DFT (r2SCAN) predicts that Hf4PtCu [P4/mmm] has a density of states within about 0.2 eV of the Fermi level of 0.583 states/eV per atom, a Drude plasma energy (mean over directions) of 3.642 eV, a Drude plasma energy (in the basal plane) of 4.098 eV, a Drude plasma energy (along c) of 2.489 eV, a resistivity times mean free path, ρλ (mean over directions) of 16.98 10⁻¹⁶ Ω m² and a resistivity times mean free path, ρλ (in the basal plane) of 13.24 10⁻¹⁶ Ω m².

PBEsol+SOC gives NiRh2Ti3 [P4/mmm, No. 123] a density of states within about 0.2 eV of the Fermi level of 1.299 states/eV per atom.

AM05 predicts that GeSc3Zn2 [P-3m1, No. 164] has a density of states within about 0.2 eV of the Fermi level of 0.589 states/eV per atom.

r2SCAN-L predicts that MoAu2 [Fd-3m] has a density of states within about 0.2 eV of the Fermi level of 1.129 states/eV per atom.